Calculated properties

[r²SCAN on HSE06 geometries] alpha-GaN, Fe_Ga–Li_i, charge +1, spin 5/2, about Cs symmetry, nucleus: N with 3 Ga at 1.94 to 1.95 Å and 1 Fe at 1.97 Å, 1.97 Å from the atom with the most spin: quadrupole coupling eQVzz/h of ¹⁴N = -0.66 MHz, net spin on the atom (in its Voronoi cell) = 0.189 electrons